[r2SCAN meta-GGA] wurtzite AlN with Be on 12.5% of the cation sites and Ge on 12.5% of the cation sites, stress-free, one quasi-random Al36Be6Ge6N48 cell (remark: not checked against measurements): cell length a = 3.080 Å, c-axis lattice parameter = 4.951 Å
[r2SCAN meta-GGA] 2H-WS2 (P63/mmc), C on S's site next to a vacancy of S, 2H polytype, at the measured lattice, charge 0, atom: C with 3 W at 1.97 Å, part of the defect: net Bader charge on C in the ground state = -1.24 e
[a collision-limit estimate on ωB97M-V//PBE0-D3(BJ)] gas-phase reaction SiH3(OtBu) → SiH2(OtBu) + H (remark: not checked against measurements): upper-limit estimate of log10(k_∞ / s⁻¹) at T = 200 °C = -26.0, upper-limit estimate of log10(k_∞ / s⁻¹) at T = 300 °C = -18.5, upper-limit estimate of log10(k_∞ / s⁻¹) at T = 400 °C = -13.2
[LAK on r²SCAN geometries] amorphous indium-zinc oxide (1:1 In:Zn), O atom (neighbours In at 2.09 Å (which has 6 O), In at 2.14 Å (6 O), In at 2.23 Å (5 O); 2.82 Å from the defect) at interstitial H (charge -1; as H on metal; nearest metals Zn at 1.7 Å, In at 1.9 Å, Zn at 2.5 Å, Zn at 3.2 Å and In at 3.3 Å) (remark: such values missed their lab check; a learned potential made the glass; usually not the lowest form at this charge): ¹⁷O C_Q = 3.81 MHz, asymmetry η_Q of the quadrupole coupling tensor = 0.23